Computed values

## Cs2PbFeBr6 (Immm)
r2SCAN+U+rVV10 shifted to the HSE06 gap results
onset of direct absorption at 10 per μm: 3.75 eV
direct absorption at 589 nm: 0.00 per μm
efficiency of an ideal solar cell 0.5 μm thick by direct absorption: 1.7 %

## VW2Mo (Fm-3m)
DFT-r2SCAN results
states at the Fermi level: 0.42 per eV per atom